{"compound": "SnS2", "space_group": "No. 166", "system": "uniaxially strained by -1.2% along [1-100]", "method": "rev-vdW-DF2", "energy relative to the unstrained cell [meV/atom]": 1.221, "uniaxial stress, positive in tension [GPa]": -1.321}
{"compound": "Sc3P2Bi", "space_group": "No. 194", "system": "uniaxially strained by -4.5% along [0001]", "method": "r2SCAN meta-GGA", "energy relative to the unstrained cell [meV/atom]": 14.27, "uniaxial stress, positive in tension [GPa]": -4.497}
{"compound": "NiAgCu5", "space_group": "R3m", "system": "+2% biaxial strain in the (0001) plane, other dimensions held", "method": "SevenNet-l3i5 (machine-learned potential)", "energy relative to the unstrained cell [meV/atom]": 9.511, "mean in-plane stress, positive in tension [GPa]": 5.719}
{"compound": "FePt5", "space_group": "No. 12", "system": "biaxially strained by -1% in the (100) plane", "method": "MEAM (force field)", "energy relative to the unstrained cell [meV/atom]": 2.356, "mean in-plane stress, positive in tension [GPa]": -2.664}